Calculations on (ethylcyclopentadienyl)(pyrrolyl)ruthenium adsorbed on a full inhibitor layer of bis(dimethylamino)dimethylsilane (bound by SiMe2(NMe2)2 → SiC6H17N2* + ½ H2; 1.9 per nm²) on bare Ru(0001) surface (1.57 nm² cell) with r2SCAN+rVV10 (remark: not checked against measurements; it binds more strongly between the inhibitors) yield a molecular ΔE_ads (negative for binding) of -0.76 eV. Calculations on an O atom (bonded to 1 In, 1 Ga and 2 Zn; 3.04 Å from the defect) at an O vacancy holding two H (charge 0; as two H on metals; the missing O was bonded to 2 In and 1 Zn; nearest metals In at 2.0 Å, In at 2.1 Å, Zn at 2.2 Å, Ga at 2.9 Å and Zn at 3.3 Å) in amorphous InGaZnO₄ quenched at 3 K/ps with DFT (r2SCAN) (remark: such values missed their lab check; a learned potential made the glass) yield a C_Q(¹⁷O) of 2.94 MHz and a quadrupole asymmetry parameter η of 0.87. Calculations on interstitial N in OsSi [Pm-3m] with DFT (r2SCAN) (remark: not checked against measurements) yield a relative formation energy of N (most stable site = 0) under extreme Os-rich conditions, at which a native defect forms at no energy cost of 2.01 eV, a relative formation energy of N (most stable site = 0) under extreme Si-rich conditions, at which a native defect forms at no energy cost of 2.28 eV and a formation energy above that of the most favorable N site, for chemical potentials at the middle of their allowed range of 1.48 eV. With DFT (r2SCAN), we obtain for an O atom (bonded to 1 In, 1 Ga and 1 Zn; to 2 In and 1 Ga without the defect; 2.75 Å from the defect) at an O vacancy holding two H (charge +2; as one H on metal and a hydroxyl; the missing O was bonded to 2 In, 1 Ga and 1 Zn; nearest metals Zn at 2.0 Å, Ga at 2.1 Å, In at 2.5 Å, In at 2.9 Å and Ga at 3.2 Å) in amorphous In-Ga-Zn-O (In:Ga:Zn = 1:2:1) (remark: not checked against measurements; a learned potential made the glass; without the cell's charged background, about 0.2 eV higher per unit of positive charge; with the core hole its sign may differ) an initial-state O 1s binding energy relative to the average for oxygen in the defect-free film of 0.47 eV and a change in the atom's initial-state O 1s binding energy on introducing the defect of 0.74 eV. Calculations on Mo on Si's site in Mo5Si3 [I4/mcm] (the 8h Si site) with RPBE + defect scattering theory (remark: not checked against measurements) yield a direction-averaged residual resistivity per atomic percent in the dilute limit of 59.1 μΩ cm per at.%. Calculations on Li/V co-substituted wurtzite AlN with cation-site fractions of 16.7% Li and 16.7% V (stress-free, one quasi-random Al32Li8V8N48 cell) with hybrid DFT (HSE06) (remark: the same calculation in r2SCAN+rVV10 missed its lab check; only r2SCAN+rVV10 found the lowest electronic state) yield a high-frequency dielectric constant perpendicular to the c axis of 6.26 and an ion-clamped dielectric constant parallel to c of 5.86. Calculations on the reaction OH* + BuSH → SBu* + H2O (BuSH = butanethiol) on GaN(0001) with three OH and one H₂O per four surface Ga atoms (1.05 nm² cell, gas at 10 Pa) with transition-state theory on HSE06-D3(BJ)//r2SCAN+rVV10 (remark: r2SCAN+rVV10 missed its lab check on sticking probabilities; a lower path may exist; other bonds change too; the polar slab has an unscreened field; the slab has a lower form) yield an Arrhenius activation energy of the surface reaction starting from the adsorbed state at 250 °C of 1.04 eV, a decadic logarithm of the rate coefficient in s⁻¹ for reaction out of the adsorbed state at 250 °C of 0.5, a decadic logarithm of the reverse reaction rate constant, k in s⁻¹, at 250 °C of 1.1 and a log10 of the reactive sticking probability at 250 °C of -11.4. Calculations on the reaction [C5H7O2]* + Mo(MeCp)(CO)2(NO) → [C5H7O2]Mo(MeCp)(CO)(NO)* + CO (Mo(MeCp)(CO)2(NO) = dicarbonyl(methylcyclopentadienyl)(nitrosyl)molybdenum) at a full inhibitor layer of acetylacetone (enol) (bound by Hacac + OH* → C5H7O2* + H2O; 3.6 per nm²), less one molecule per cell, on amorphous Al2O3 with 7.2 OH per nm² (1.11 nm² cell, gas at 10 Pa) with transition-state theory on HSE06-D3(BJ)//r2SCAN+rVV10 (remark: not checked against measurements; an unconfirmed saddle; one patch of a glass that a learned potential made; the slab has a lower form; with estimated vibrations) yield a decadic logarithm of the rate coefficient in s⁻¹ for reaction out of the adsorbed state at 250 °C of -13.8. With DFT (r2SCAN), we obtain for a freestanding 0.76-nm-thick (100)-oriented thin film of Rh [No. 225] (4 atomic layers, with 6.9 F atoms/nm² adsorbed in an ordered layer on the top face, 300 K, current along [011], by projection on atomic spheres) (remark: magnetic here, unlike the bulk, perhaps spuriously; functionals differ widely on its moments) a relative contribution of adsorbed fluorine to the ballistic conductance of 1.3 %, a G_layer/G_total (ballistic, layer 1 from the top) of 25.3 %, a G_layer/G_total (ballistic, layer 2 from the top) of 21.5 %, a G_layer/G_total (ballistic, layer 3 from the top) of 23.3 % and a G_layer/G_total (ballistic, layer 4 from the top) of 28.7 %. Calculations on bis(tert-butylimido)bis(dimethylamido)molybdenum adsorbed on a full inhibitor layer of acetylacetone (enol) (bound by Hacac + NH2* → C5H7O2* + NH3; 3.4 per nm²) on amorphous Si3N4 with 4.3 NH2 and 4.3 NH per nm² (1.16 nm² cell, gas at 10 Pa) with transition-state theory on optB88-vdW//r2SCAN+rVV10 (remark: not checked against measurements; crowded by its periodic images; one patch of a glass that a learned potential made; the slab has a lower form; with estimated vibrations) yield a log10 θeq of the intact molecule at 250 °C, neglecting reactions of -5.3. With rev-vdW-DF2//r2SCAN+rVV10, we obtain for the reaction La-O-H* + Hf(NMe2)4 → La-O-Hf(NMe2)3* + HNMe2 (next cycle's ligand exchange; following O-H* + LaCp3 → O-La(C5H5)2* + CpH and then O-La(C5H5)2* + H2O → O-La(C5H5)(OH)* + CpH and then O-La(C5H5)(OH)* + H2O → O-La(OH)2* + CpH; the grafted La is bonded to two O and two OH of the surface) on α-cristobalite SiO₂(101) with single silanols (one OH per surface Si) at 4.9 per nm² (1.63 nm² cell) (remark: r2SCAN+rVV10 missed its lab check on barriers; a barrierless path may exist; a lower path may exist) a ΔETS with reactants at infinite separation as reference of -1.57 eV, a backward barrier from the adsorbed products of 1.16 eV and an overall reaction barrier, maximum energy rise from any state to a subsequent state, including product desorption of 1.12 eV. With RPBE, we obtain for the fcc Cu(111) / Sc-terminated CrB-type ScSi(010) junction (listed from the bottom up, matched at 16:6 surface cells, strained by up to 0.9%, each crystal's close-packed rows turned from the last one's by 5°) (remark: the same calculation in r2SCAN missed its lab check; an idealized interface) a work of adhesion of ScSi on Cu of 1.49 J m⁻². Calculations on wurtzite GaN with Lu on 25% of the cation sites (stress-free, one quasi-random Ga36Lu12N48 cell, uniform polarization reversal through the layered hexagonal structure) with r2SCAN+rVV10 yield a mean anion displacement relative to the cations of 1.212 Å and a mean effective charge of an anion over its switching displacement of -3.00 e. With hybrid DFT (HSE06), we obtain for C-site Pt (Pt_C) in 3C-SiC [No. 216] (neutral) (remark: from a small supercell, whose images affect the defect strongly) an on-site force constant of Pt along the softest direction of 20.2 eV/Å², a middle eigenvalue of the on-site force-constant matrix of Pt of 20.2 eV/Å² and an on-site force constant of Pt along the stiffest direction of 26.4 eV/Å². With PBE0-D3(BJ) on r2SCAN+rVV10 geometries, we obtain for the reaction Si-O + HCl → Si-Cl + H-O of one molecule with one Si-O bond in SiCO glass without hydrogen (carbon content 9 at.%, represented by Si₄₂C₁₀O₆₄) (at one 1.68 Å bond picked for a low product, with the attacked Si bonded to 3 O and 1 C, and the leaving O to 2 Si at an angle of 125° to the bond) (remark: not checked against measurements; the glass is a bond-switching model) a pre-reaction complex (PRC) formation energy from the free gas molecule and the empty glass host of -0.48 eV. With TASK, we obtain for a near-interfacial silicon vacancy in a SiO₂/Si₀.₇₅Ge₀.₂₅ heterostructure ((001) orientation, Si₀.₇₅Ge₀.₂₅ strained in plane to match silicon) (8.9 Å into the Si0.75Ge0.25 from interface 2, at a site bonded to 1 Ge + 3 Si) (remark: one site in one model; a nearby site is lower; a lower state of another sort isn't counted; not converged with the cell's size; the same calculation in HSE06 missed its lab check) a U_eff = E(q+1) + E(q−1) − 2E(q) at q = 0 of 0.44 eV and a U_eff = E(q+1) + E(q−1) − 2E(q) at q = -1 of 0.25 eV. Calculations on the gas-phase ion-pair formation e⁻ + 1-C4F8 → CF2CFCF2⁺ + CF3⁻ + e⁻ (parent molecule: octafluoro-1-butene) with PBE0-D3(BJ)//ωB97X-D3(BJ) (remark: not checked against measurements) yield a thermochemical threshold at 0 K of 9.70 eV. Calculations on a Janus MoSSe monolayer (Se-Mo-S, S facing up) on a single MoSe₂ layer in AbA BcB registry (sites lettered from the bottom, anions in capitals, strained to a common lattice) with r2SCAN+rVV10 (remark: not checked against measurements) yield a valence band maximum at the Γ point with respect to the top-surface vacuum level of -6.040 eV, a layer 1 character of the valence-band maximum (bottom layer = 1) of 19 %, a layer 2 character of the valence-band maximum (bottom layer = 1) of 81 %, a K-point conduction-band minimum (CBM) measured from the upper-surface vacuum level of -4.727 eV, a contribution of layer 1 from the bottom to the conduction band minimum of 0.00 % and a contribution of layer 2 from the bottom to the conduction band minimum of 100 %. With ωB97M-V//ωB97X-D3(BJ), we obtain for gaseous InEt3 (name: triethylindium) a contribution of indium 5p atomic orbitals to the molecular orbital holding the excess electron in the relaxed anion of 57 %, a contribution of indium 5s atomic orbitals to the molecular orbital holding the excess electron in the relaxed anion of 17 %, a contribution of carbon 2p atomic orbitals to the molecular orbital holding the excess electron in the relaxed anion of 11 %, a contribution of hydrogen 1s atomic orbitals to the molecular orbital holding the excess electron in the relaxed anion of 5 %, a share of the attached electron's orbital in the relaxed anion not accounted for by the isolated atoms' occupied shells of 7 % and a r.m.s. radius of the attached electron's orbital in the geometry-optimised anion of 2.3 Å. Calculations on a random distribution of molybdenum vacancies in MoAl₅ [No. 167] (6.2 per 100 lattice sites, or 38% of the Mo sites) with LDA on PBEsol geometries yield a N(EF) of 0.33 states/(eV atom). With ωB97M-V/SMD//B3LYP-D4, we obtain for the oxidation of the Ge–Si bond in the SiGe cluster model Ge(SiH₃)(OH)₂-SiH₃ by H₂O₂ in aqueous solution (4 further explicit waters, etchant at 1 mol/L, multistep oxidation) (remark: this method missed its lab check) an electronic energy ΔE of the prereaction complex referenced to the free reactants of -45.0 kJ mol⁻¹, an electronic energy of the first transition structure (Si–O formation accompanied by 2 H transfers) measured from the reactants at infinite separation of 12.6 kJ mol⁻¹, an electronic energy of the intermediate relative to the separated reactants (with the bond whole) of 6.8 kJ/mol, an electronic energy of the second transition state relative to the separated reactants (Ge-O forms, Ge-Si breaks, O-O breaks and 3 H transfers) of 36.7 kJ/mol and a ΔE_elec of the product complex vs. separated reactants of -505.7 kJ mol⁻¹. Calculations on In-site Pd (Pd_In) in bixbyite In₂O₃ [No. 206] (S6-symmetric In site, charge +1, no free-carrier scattering, 1e20 defects/cm³) with PBEsol (partly with r2SCAN force constants) + T-matrix and Boltzmann transport (remark: the same calculation in r2SCAN missed its lab check on dopants that give free carriers; the defect's scattering is probably a little low) yield a κL at 200 K of 20.2 W m⁻¹ K⁻¹, a κL at 400 K of 8.86 W m⁻¹ K⁻¹ and a κL at 600 K of 5.93 W m⁻¹ K⁻¹. With rev-vdW-DF2//r2SCAN+rVV10, we obtain for the etch step (*Ge)GeCl3 + HCl(g) → *GeH + GeCl4(g) (HCl breaking the last Ge-Ge back bond; once the site has reacted with 2 HCl) on Ge(111) capped by a monolayer of Cl, one on each topmost Ge (1.25 nm² cell) (remark: r2SCAN+rVV10 missed its lab check on barriers; a barrierless path may exist; a lower path may exist; includes the strain of a crowded layer; its electronic state is in doubt; other bonds change too) an intrinsic barrier from the adsorbed state of 2.01 eV, a saddle-point energy relative to the separated reactants of 1.86 eV, a backward barrier from the adsorbed product state of 3.41 eV and an overall activation energy with desorption included, taken as the largest climb from any state to a later one of 2.01 eV. With B2GP-PLYP-D3(BJ)//ωB97X-D3(BJ), we obtain for dissociative ionization of gaseous AlCl₃(NH₃) by electron impact to give AlCl₃ + NH₃⁺ + 2 e⁻ (remark: not checked against measurements) a thermochemical threshold at 0 K of 11.64 eV. With ωB97M-V//r2SCAN+rVV10, we obtain for the reaction O-H* + Hf(NMe2)4 → O-Hf(NMe2)3* + HNMe2 (first ligand exchange) on OH- and H-covered AlN(101̄0), each outermost Al bearing one OH and each outermost N one H (0.93 nm² cell) (remark: not checked against measurements) an energy of adsorption before reaction, with negative values for bound states of -1.42 eV, an energy change on going from the separated reactants to the separated products of -1.61 eV, an energy of the separated products relative to the separated reactants, at the best site found of -1.95 eV, a reaction energy excluding product desorption (separated reactants to adsorbed products) of -2.82 eV and an energy of desorption of the gaseous product of 1.21 eV. Calculations on the gas-phase reaction Te(NHtBu)2 → Te(NHtBu) + NHtBu with a collision-limit estimate on CCSD(T)//PBE0-D3(BJ) (remark: not checked against measurements) yield a log10(k∞,max/s⁻¹) at 200 °C of -2.4, a log10(k∞,max/s⁻¹) at 300 °C of 1.7 and a log10(k∞,max/s⁻¹) at 400 °C of 4.6. With hybrid DFT (HSE06), we obtain for Ru on B's site in h-BN [P63/mmc] a nearest-neighbour Ru–N distance, charge state +1 of 1.85 Å, a ruthenium displacement from the lattice site in the +1 charge state of 1.16 Å, a nearest-neighbour Ru–N distance, charge state 0 of 1.90 Å, a ruthenium displacement from the lattice site in the 0 charge state of 1.22 Å, a nearest-neighbour Ru–N distance, charge state -1 of 1.97 Å and a ruthenium displacement from the lattice site in the -1 charge state of 1.34 Å. With HSE06 on r2SCAN+rVV10 geometries, we obtain for monoclinic ZrO₂, space group P21/c, doped with barium (6.25% of cation sites) and containing 3.12% compensating oxygen vacancies (clamped to the polar phase's (001) plane at -2% biaxial strain, in its own lowest orientation, one quasi-random Zr30Ba2O62 cell) (remark: not checked against measurements) a calculated bandgap energy (counting any defect levels) of 5.32 eV. Calculations on gaseous RuF4⁺ (doublet, cation of: ruthenium tetrafluoride) with ωB97X-D3(BJ) (remark: a ground state's spin is unsure) yield a Ru–F distance (center to ligand) of 1.754 Å, a smallest angle between two Ru–F bonds at the same Ru atom of 105 ° and a largest F–Ru–F bond angle of 118 °. Calculations on the gas-phase dissociative electron attachment e⁻ + Mo(allyl)2 → Mo(allyl) + allyl⁻ with B2GP-PLYP-D3(BJ)//ωB97X-D3(BJ) (remark: not checked against measurements; a ground state's spin is unsure) yield a thermochemical threshold at 0 K of 2.87 eV. Calculations on Br on Se's site in monoclinic As2Se3 [P21/c] (on the 4e site with 2 As neighbours at a mean 2.43 Å, in the growth that favours it most, with chemical potentials relative to the elements of -1.08 eV for Br and -0.23 eV for Se) with r2SCAN+rVV10 with HSE06 band edges (remark: not checked against measurements) yield a formation energy E_f of the defect with charge +1 for a Fermi level at the top of the valence band of 0.34 eV, a formation energy E_f of the defect with charge 0 for a Fermi level at the top of the valence band of 1.34 eV, a formation energy E_f of the defect with charge -1 for a Fermi level at the top of the valence band of 2.65 eV and a defect formation energy E^f for a mid-gap Fermi level of 1.34 eV. With hybrid DFT (HSE06), we obtain for wurtzite Al0.75Sc0.25N with La on 4.17% of the cation sites (stress-free, one quasi-random Al34Sc12La2N48 cell) an open-circuit longitudinal sound velocity along the c axis of 8.94 km/s.